- Ga₄Se₂Te₃S in P1, #1: r²SCAN volume 28.4 Å³ per atom
- HgPtNbLi in F-43m, #216: PBEsol on HSE06 bands + spin-orbit coupling directionally averaged electron mobility at 300 K 22.40 cm²/(V s), p-type carrier mobility at 300 K (orientational average) 242.3 cm²/(V s)
- BaCu2Al in R-3m: PET-MAD-S 1.6 (machine-learned potential) (remark: without LO-TO splitting) highest optical phonon frequency at Γ 304 1/cm
- TaNbC in P2₁/m, #11: GGA-PBEsol speed of sound (longitudinal, polycrystalline) 6.035 km s⁻¹, transverse sound velocity vt of the polycrystalline aggregate 3.296 km s⁻¹, Debye characteristic temperature from elastic data 457.2 K
- BiSn₄Mg₂As₃ in Cm, #8: LDA (remark: doubtful: it includes the strain energy of another functional's geometry) ΔEf -0.11 eV per atom
- CaTi2O4-type magnesium aluminate, uniaxially strained by +1% along [001]: GW (G0W0 from r2SCAN) theoretical minimum direct energy gap 8.205 eV
- K₄IBrCl₂F₄ in Amm2, #38: HSE06 theoretical minimum direct energy gap 3.369 eV
- Rh₆Os₃NbTa₂ in C2/m, #12: optPBE-vdW N(E) within ~0.4 eV of EF 0.743 states/eV per atom, energy relative to the composition-weighted average of TaOsRh₂ and NbOsRh₂ in their P4/mmm forms -0.056 meV atom⁻¹